## interstitial Rb in p-OSG (SiCOH), CH3/Si = 2/3, q = +1, ensemble mean over amorphous models, lowest-energy site in each
r2SCAN meta-GGA results
remark: the glass is a bond-switching model
atoms-in-molecules (AIM) charge on Rb: 0.93 e
total spin moment of the cell: 0.0 μ_B

## amorphous SiO2 with 4.1 F per nm², ligand transfer F* + Zn(CH3)2 → CH3* + ZnF(CH3), which hands CH3 to a top Si atom (originally bonded to 3 O and 1 F), 1.45 nm² cell
transition-state theory on r2SCAN+rVV10 results
remark: this method missed its lab check on barriers; one patch of a glass that a learned potential made; the surface is metastable, as it has a lower form
log10 of the rate per empty site in s⁻¹ for gas-phase reactant at 1 Torr crossing the barrier at 150 °C: -12.4
log10 of the rate per empty site in s⁻¹ for gas-phase reactant at 1 Torr crossing the barrier at 250 °C: -9.8
log10 of the rate per empty site in s⁻¹ for gas-phase reactant at 1 Torr crossing the barrier at 350 °C: -8.0
log10 of the first-order rate constant in s⁻¹ for reaction of the adsorbed reactant at 150 °C: -6.1
log10 of the first-order rate constant in s⁻¹ for reaction of the adsorbed reactant at 250 °C: -2.7
log10 of the first-order rate constant in s⁻¹ for reaction of the adsorbed reactant at 350 °C: -0.4

## amorphous InGaZnO4 (cooled at 270 K/ps), O atom (bonded to 3 In and 1 Ga; 3.69 Å from the defect) at an O vacancy with one H 4.0 Å away (charge +1; as H on metal; the missing O was bonded to 1 In and 2 Zn; the metals nearest to the vacant site are Zn at 1.8 Å, In at 2.2 Å, Zn at 2.3 Å, In at 2.8 Å and Ga at 3.1 Å)
LAK on r2SCAN geometries results
remark: such values missed their lab check; a learned potential made the glass; includes a lasting rearrangement of the glass
¹⁷O quadrupolar coupling constant C_Q: 1.94 MHz

## interstitially incorporated Li in amorphous Ru₅₀Zr₅₀, largest-void insertion with ionic relaxation, mean of the per-site values
r2SCAN meta-GGA results
remark: a learned potential made the glass
Bader charge of Li at its equilibrium site: 0.82 e
Bader volume of Li at its equilibrium site: 3.1 Å^3
magnetic moment of Li at rest (not at a saddle point): 0 μ_B
distance from Li to its nearest neighbor at rest: 2.50 Å

## β-Si3N4(0001) with 6.0 F and 6.0 NH per nm², ligand transfer F* + SiCl2(CH3)2 → Cl* + SiFCl(CH3)2, which hands Cl to a top Si atom (originally bonded to 3 N and 1 F), 1.50 nm² cell
HSE06-D3(BJ)//r2SCAN+rVV10 results
remark: r2SCAN+rVV10 missed its lab check on barriers
forward activation barrier starting from the adsorbed reactant: 2.22 eV
transition state energy with respect to the separated reactants: 1.73 eV
reverse reaction barrier with the products still adsorbed: 2.17 eV
overall activation barrier including product desorption (maximum energy increase from any state to a subsequent one): 2.22 eV

## A-lanthanum oxide, copper-for-lanthanum substitution (Cu_La), total magnetic moment 1 μB for q = +1 and 0 μB for q = 0
HISS results
remark: it has rearranged away from the named sites; the same atoms are lower as another defect; the host also self-traps holes; such barriers missed their lab check, and real ones can be far lower
Marcus activation energy for hole capture by the defect in charge state 0: 0.00 eV

## HfO₂(-111) (monoclinic, hydroxylated, terminal OH 2.3/nm², bridging OH 2.3/nm²), band of the Hf-O stretch of OH bonded to Hf and Ru (one mode per cell) at the reacting site after the step O-H* + Ru(EtCp)(dmpd) → O-Ru(EtCp)* + Hdmpd (dmpd = 2,4-dimethylpentadienyl), in-plane cell area of 1.3 nm²
r2SCAN+rVV10 results
remark: not checked against measurements; the product may have lower forms
absolute IR intensity A per cell (E-field perpendicular to the surface): 0.5 km/mol

## ZnSe (F-43m) with Al replacing 3.12% of the Zn atoms (6.9×10²⁰ cm⁻³), neutral dopants in a periodic supercell, undoped r2SCAN lattice parameters, without SOC
HSE06 on r2SCAN geometries results
remark: this method missed its lab check
theoretical electron-induced band gap change in the pristine host (jellium model, equal carrier density): -0.075 eV

## uncovered (0001) face of ruthenium, band of the antisymmetric C-H stretch of CH3 bonded to three Ru (2 modes per cell) at the reacting site after the step InMe3 → InMe2* + Me*, in-plane cell area of 1.0 nm²
r2SCAN+rVV10 results
remark: the product may have lower forms
mean length of the bonds involved in the stretch: 1.116 Å
Cartesian spring constant between the bonded atoms along the internuclear axis: 24.8 eV/Å²

## 4H-SiC(0001) surface with each topmost Si atom terminated by one OH group, band of the bend of OH bonded to Si (the higher in wavenumber of 2 such; one mode per cell) at the reacting site before the step O-H* + HfCl4 → O-HfCl3* + HCl, in-plane cell area of 1.0 nm²
GGA-PBEsol results
remark: not checked against measurements; an idealized termination
absolute IR intensity A per cell (E-field perpendicular to the surface): 340 km/mol

## cleavage of the Si–N bond in the cluster model Si(OSiH₃)₂(NH₂)–NHSiH₃ of silicon oxynitride by HF₂⁻ and NH₄⁺ in water, 3 more waters included explicitly, 1 mol dm⁻³ etchant with its components already associated, proceeds associatively
PBE0-D3(BJ)/SMD//B3LYP-D4 results
remark: this method missed its lab check; the change with temperature is unreliable; probably overstates the barrier, as another protonated group would leave first; ωB97M-V's Si-N barriers are far below those from measured etch rates
per-bond log10 TST rate (rate in s⁻¹) for 1 M preassociated etchant at T = 80 °C: 6.4

## reaction Zr(N(CH3)2)3Cp(g) + 4 Al(C2H5)3(g) → ZrAl3(s) + Al(C2H5)2Cp(g) + 3 CH3NCH2(g) + 10 C2H4(g) + 13/2 H2(g)
rev-vdW-DF2 results
remark: this method missed its lab check, putting depositions too far uphill
ΔE_rxn (electronic): 12.74 eV
free energy of reaction, ΔGr, at 200 °C and a partial pressure of 1 bar for each gas: 1.16 eV
free energy of reaction, ΔGr, at 300 °C and a partial pressure of 1 bar for each gas: -0.86 eV
free energy of reaction, ΔGr, at 400 °C and a partial pressure of 1 bar for each gas: -2.87 eV

## aqueous Si–N cleavage of the Si(NHSiH₃)(NH₂)₂-NHSiH₃ cluster model of SiN_x with water as the reactant and NH₃ as the promoter, 3 extra explicit H2O, [etchant] = 1 M, associative pathway
ωB97M-V/C-PCM//B3LYP-D4 results
remark: this method missed its lab check; the change with temperature is unreliable; ωB97M-V's Si-N barriers are far below those from measured etch rates
log10 of the reaction rate per bond in 1/s from the Eyring equation at 80 °C with 1 M etchant: -0.8

## a-In₂O₃, O atom (neighbours In at 2.09 Å (which has 6 O), In at 2.12 Å (6 O), In at 2.19 Å (5 O); 3.82 Å from the defect) at interstitial H (charge -1; as H on metal; nearest metals In at 1.9 Å, In at 2.1 Å, In at 2.9 Å, In at 3.3 Å and In at 3.4 Å)
r2SCAN ΔSCF results
remark: not checked against measurements; a learned potential made the glass; usually not the lowest form at this charge; without the cell's charged background, about 0.2 eV higher per unit of positive charge
O 1s core-level shift (CLS) from the mean O binding energy in the pristine film: -0.68 eV

## CH₂OH* dissociation to CHOH* + H* at the (100) surface of iridium
r2SCAN+rVV10//rev-vdW-DF2 results
remark: the same calculation in rev-vdW-DF2 missed its lab check; the saddle is mainly another motion than the bond's breaking
barrier height from the adsorbed reactant to the transition state: 0.40 eV

## amorphous HfO2 on amorphous In2O3, Hf atom (bonded to 6 O at 2.02 to 2.26 Å; 3.1 Å from the defect's centre; 3.6 Å into the amorphous HfO2 from the interface) at an O vacancy with added S (charge +6; 2.2 Å into the amorphous HfO2 from the interface) in a stack
PBEsol ΔSCF on HSE06 geometries results
remark: atoms' shifts narrowly missed their lab check; one small model of the interface; includes a wider rearrangement of the stack; the frozen core made Hf's shifts 21% too large in test molecules
hafnium 4f binding energy minus its average over the interior of the amorphous HfO₂ lacking the defect: 0.67 eV
initial-state part of ΔEB(Hf 4f) w.r.t. the mean EB of interior sites in amorphous HfO₂ with the defect absent: 0.74 eV
final-state term in ΔEB(Hf 4f), taking the interior mean of the defect-free amorphous HfO₂ as zero: -0.07 eV

## gas-phase TaH₂Cl₃···BH₃ adduct formed prior to ligand exchange to TaH₃Cl₂ and BH₂Cl, singlet spin state
r2SCAN-D4//ωB97X-D3(BJ) results
remark: not checked against measurements
ΔH_298 with respect to the isolated reactants: -184.8 kJ mol⁻¹

## amorphous indium-zinc oxide (5:1 In:Zn), In atom (bonded to 6 O at 2.10 to 2.23 Å), quenched structure 4, no defects
r2SCAN meta-GGA results
remark: such values missed their lab check, which had only other elements; a learned potential made the glass; the sign means little, as η is near 1
¹¹⁵In quadrupolar coupling constant C_Q: 104 MHz
quadrupolar asymmetry: 0.96

## a-In–Ga–Zn–O with cation ratio In:Ga:Zn = 3:2:1, O atom (bonded to 3 In and 1 Ga; 3.56 Å from the defect) at an O vacancy (charge 0; the missing O was bonded to 1 In, 1 Ga and 1 Zn; nearest metals Zn at 2.1 Å, In at 2.3 Å, Ga at 2.5 Å, Ga at 2.6 Å and Zn at 3.2 Å)
LAK on r2SCAN geometries results
remark: such values missed their lab check; a learned potential made the glass
¹⁷O quadrupolar coupling constant C_Q: -2.64 MHz

## the reaction CHCHCCCHCHCC* + O* → CCHCCCHCHCC* + OH* on Rh(100)
harmonic transition-state theory on optB88-vdW//rev-vdW-DF2 results
remark: the same calculation in rev-vdW-DF2 missed its lab check on barriers
log10 of the forward rate coefficient in s⁻¹ per surface site at 200 °C, for unit coverages of the reactants: 0.2
log10 of the forward rate coefficient in s⁻¹ per surface site at 300 °C, for unit coverages of the reactants: 2.4
log10 of the forward rate coefficient in s⁻¹ per surface site at 400 °C, for unit coverages of the reactants: 4.0
log10 of the reverse reaction rate per site in s⁻¹ at unit coverages and 300 °C: 3.6

## clean Pt(111) single-crystal surface, ordered monolayer of the carboxylic acid C3H6O2 (R-COOH → RCOO* + ½ H2, R = ethyl), 4.28 × 10¹⁴ molecules/cm², 2 per cell
r2SCAN+rVV10 on rev-vdW-DF2 geometries results
remark: not checked against measurements
average reaction energy per adsorbate (uncoated surface and gas as reference, negative = favourable): -0.59 eV
work function of the bare surface: 5.84 eV

## H–Ge(100)(2×1) with one Ge–H bond per dimer atom, surface Ge atom (bonded to 3 Ge, and to O of the adsorbate; level with the adsorbate-free surface's top heavy atom) beside reacted atomic O (turned into OH (with H from the slab, on Ge)), at a coverage of 0.78/nm²
HSE06 ΔSCF on r2SCAN+rVV10 geometries results
remark: a 3p hole stands in for the 3d one; other products may be lower
Ge 3d5/2 BE (vs. E_vac of the adsorbate-free surface, one-point calibration to experiment): 34.23 eV
Ge 3d5/2 binding energy shift relative to the substrate peak: 0.53 eV

## short-circuited RuO₂(100)/Hf₀.₅Zr₀.₅O₂(001)/RuO₂(100) capacitor with a polar Pca2_1 film and O-terminated electrodes, 8 cation planes thick, ordered alloy, rutile RuO2 strained to fit the film, abrupt single-domain model, polarization counted from cubic fluorite, with 1/2 O removed and 1/2 F added for each outermost cation at its top interface, polarized away from the top interface, at the interface that the polarization points toward
r2SCAN+rVV10 results
remark: not checked against measurements; the film reconstructed here
d(outermost film cations–first electrode plane): 1.48 Å
buckling of the first electrode layer: 0.54 Å
total Bader charge in the interface-side half of the electrode slab: -2.37 e/nm²
average net Bader charge of the outermost O in the film: -1.15 e
greatest out-of-plane protrusion of the film's O atoms past its interfacial cation layer: 1.26 Å

## surface step Si₃H₈* + I* → SiH₃SiH₂SiH₂* + HI* on the Si-terminated NbSi₂(10-12) surface carrying 5.2 preadsorbed I per nm², in-plane cell area 1.53 nm²
optB88-vdW//rev-vdW-DF2 results
remark: the same calculation in rev-vdW-DF2 missed its lab check on clean surfaces' barriers; an adsorbed state may be short-lived; the barrier may be too high, as the path starts above the reactants' lowest state; the surface itself rearranges
E_act vs. separately adsorbed reactants: 2.00 eV

## zinc-blende indium phosphide (F-43m), indium-on-phosphorus antisite (In_P), lowest formation energy configuration for each q
HSE06 hybrid DFT results
shift of the defect formation energy on -1.5% hydrostatic volume change, q = -1, Fermi level pinned at the valence band maximum: 128 meV
shift of the defect formation energy on +1.5% hydrostatic volume change, q = -1, Fermi level pinned at the valence band maximum: -129 meV
formation energy relative to the unstrained crystal at -2% biaxial strain in the (001) plane, most stable orientation, defect charge -1, Fermi energy at the valence band edge: 8 meV
formation energy relative to the unstrained crystal at +2% biaxial strain in the (001) plane, most stable orientation, defect charge -1, Fermi energy at the valence band edge: -371 meV
strain-induced shift in formation energy for the lowest-energy defect orientation, uniaxial stress along [110], -1% strain, q = -1, EF = E_VBM: -62 meV
strain-induced shift in formation energy for the lowest-energy defect orientation, uniaxial stress along [110], +1% strain, q = -1, EF = E_VBM: -92 meV

## tetragonal AlInP₂ (P-4m2), vanadium-for-indium substitution
r2SCAN with HSE06 band edges results
remark: less sure for a partly filled d or f shell; this method missed its lab check
(1+/0) CTL above the VBM: 0.31 eV
donor ionization energy (1+/0): 1.96 eV
acceptor ionization energy (0/1-): 1.79 eV
(0/1-) CTL below the CBM: 0.48 eV

## gas-phase dissociative ionization e⁻ + Se(NH2)(NHtBu) → Se(NH2) + NHtBu⁺ (rearranged) + 2 e⁻
B2GP-PLYP-D3(BJ)//ωB97X-D3(BJ) results
remark: not checked against measurements
thermochemical threshold at 0 K: 7.08 eV

## a-In–Ga–Zn–O with cation ratio In:Ga:Zn = 10:1:1, O atom (bonded to 3 In; 3.73 Å from the defect) at interstitial H (charge -1; as a hydroxyl; nearest metals In at 2.3 Å, Zn at 2.4 Å, In at 2.5 Å, In at 2.7 Å and In at 2.9 Å)
r2SCAN meta-GGA results
remark: not checked against measurements; a learned potential made the glass; it may ionize in a larger cell; metals trap two of the electrons, and in HSE06 such forms are almost never as stable as charge +1; includes a lasting rearrangement of the glass; without the cell's charged background, about 0.2 eV higher per unit of positive charge; with the core hole its sign may differ
O 1s BE shift (initial state only) vs. mean O BE of the defect-free film: -0.13 eV
O 1s binding energy shift in the initial-state approximation, relative to the same atom without the defect: 0.04 eV

## tetragonal W₂N (ditungsten nitride) (I4₁/amd), unsupported nanowire of diameter 0.78 nm with its axis along [110], made, 24-atom W₁₆N₈ repeat unit
RPBE on rescaled r2SCAN geometries results
remark: this method missed its lab check on elements' work functions; partly reconstructed from the ideal cut
work function: 4.31 eV

## zircon (ZrSiO₄), titanium interstitial (Tiᵢ)
HSE06 hybrid DFT results
remark: a lower state may be missing; less sure for a partly filled d or f shell; a charge may not be stable; the carriers may be the host's own; the host's gap may be too narrow; this method missed its lab check
(1-/2-) CTL above the VBM: 6.32 eV
(1-/2-) CTL below the CBM: 0.14 eV

## solid Al(C9H16NO2)3 (C9H16NO2 has SMILES CCOCCN=C(C)C=C(C)[O-]), molecular crystal, P21/c symmetry, primitive-cell Z = 4, hypothetical structure with the Ga analogue as template
PBE0-D4//rev-vdW-DF2 results
remark: the same calculation in rev-vdW-DF2 missed its lab check on differences between like compounds
magnitude of the static lattice energy (vibrations neglected): 140.9 kJ mol⁻¹
ΔH_sub(298 K) estimated as ΔE_static − 2RT: 136.0 kJ mol⁻¹
D4 contribution to ΔE_sub (static): 162.0 kJ mol⁻¹

## lone Nb adatom at a step of V(110) whose edge runs along a close-packed row
RPBE results
remark: the program warned about an electronic state
ΔE(terrace → step foot): -0.967 eV